Compound & Space group & Case & Method & Remark & Result \\
\hline
TiVO$_4$ & P2$_1$/m, monoclinic & (001)-oriented surface, 17.9 Å slab & HSE06 & - & mean distance to the nearest neighbour 1.765 Å; distance between the film's outermost nuclei 16.56 Å; shortest distance between two atoms 1.669 Å \\
Mo2V3Co & R-3m & - & r²SCAN+rVV10 & doubtful: the reference from which the result counts may be unsound & energy of formation 0.04 eV per atom \\
Ga$_5$AlN$_3$As$_3$ & P31m, trigonal & (10$\bar{1}$0)-oriented surface, 5.3 Å slab & PBEsol & - & calculated smallest direct gap 1.049 eV \\
Ga$_2$Al$_3$P$_5$ & Cm, monoclinic & - & PBEsol & - & onset of strong absorption (10 per μm) 2.964 eV; reflectance at 589 nm 31.50 %; refractive index at 589 nm 3.558; extinction coefficient at 589 nm 0.008; refractive index at 193 nm 1.202; extinction coefficient at 193 nm 2.770 \\
HfSnSe2Te2 & C2/m & - & LDA & - & density of states within about 0.2 eV of the Fermi level 0.427 states/eV per atom \\
chalcopyrite CuBS$_2$ & - & point defect $\mathrm{Al_{B}}$, site fraction 1/10 & PBEsol & - & substitution energy -1.20 eV \\
Sn$_5$Ge$_3$O$_8$ & Pmm2, orthorhombic & atomically thin sheet, N = 2 layers & r²SCAN & doubtful & electron affinity 3.90 eV \\
ZrTa2Ir2Ga2 & R-3m & (10-11) surface, 11.1 Å film & HISS & - & density of states within about 0.2 eV of the Fermi level 0.453 states/eV per atom \\
Mg$_3$Rh$_2$Zn$_4$ & C2/m, monoclinic & - & optB88-vdW & - & density of states within about 0.2 eV of the Fermi level 0.336 states/eV per atom \\
CaPtSb & Pnma, orthorhombic & point defect $\mathrm{Si_{Sb}}$, site fraction 1/8 & r²SCAN & - & substitution energy 0.13 eV \\
Ga$_5$As$_4$Sb & I$\bar{4}$, tetragonal & - & r²SCAN & - & hole mass (harmonic mean over directions) 0.103 m_e \\
Zr$_6$MnSn$_2$ & P$\bar{6}$2m, hexagonal & point defect $\mathrm{V_{Zr}}^{×}$ (14-fold site), supercell size: 27 atoms & r²SCAN & - & largest shift of a host atom 0.249 Å \\
Ti2Ta5Nb & I4/mmm & neutral Ta vacancy (next to 8 Ta), 32-atom cell & HSE06 & - & density of states within about 0.4 eV of the Fermi level 1.133 states/eV per atom \\
Y3ScO6 & Cmc21 & Hf substituting for Sc, 1 in 4 & optPBE-vdW & - & net spin moment of the cell 0.999 μB; largest spin moment on one atom 0.208 μB \\
Pb$_2$As$_3$O$_6$Br & P2$_1$/m, monoclinic & point defect $\mathrm{Si_{As}}$ (site 1 of 3), site fraction 1/12 & PBEsol & doubtful: differences from other cells or methods may come from unequal k-meshes, smearings or other settings & largest spin moment on one atom 0.134 μB \\
Fe$_2$RuCo$_5$Ni$_2$ & Cm, monoclinic & - & PBEsol+DMFT & - & largest lasting moment of a d shell in the paramagnet 1.503 μB; largest instantaneous moment of a d shell 2.261 μB; mass enhancement of the quasiparticles 2.142 \\
SeS & P2$_1$2$_1$2$_1$, orthorhombic & point defect $\mathrm{N_{S}}$ (site 2 of 2), site fraction 1/16 & rVV10 & doubtful & calculated widest gap near the Fermi level 0.656 eV \\
LaPt & - & (110)-cut slab, thickness of about 13 Å, with substitution of the outermost La by Sc & HISS & - & calculated band gap 0.00 eV \\
Ti$_5$O$_2$ & - & (001)-cut slab, thickness ≈ 8 Å & r²SCAN & - & calculated band gap 0.00 eV \\
3R-CuGaO$_2$ & - & - & TM & - & energy of formation -1.37 eV per atom \\
InMn$_2$GaO$_6$ & R3, rhombohedral & point defect $\mathrm{In_{Mn}}^{×}$ (site 1 of 2), supercell size: 40 atoms & HSE06 & doubtful & calculated widest gap near the Fermi level 0.575 eV \\
HfZrTiN$_3$ & P$\bar{6}$m2, hexagonal & point defect $\mathrm{Ta_{Hf}}$ (site 1 of 2), site fraction 1/8 & LDA & - & density of states within about 0.4 eV of the Fermi level 0.305 states/eV per atom \\
Hf$_2$SnS$_5$Se & - & atomically thin sheet & HSE06 & - & calculated widest gap near the Fermi level 1.626 eV; calculated gap between filled and empty levels 1.626 eV \\
TiVCoAl & - & (110)-cut slab, thickness of about 8 Å, with substitution of the outermost Al by Ga & PBEsol & - & work function 4.45 eV \\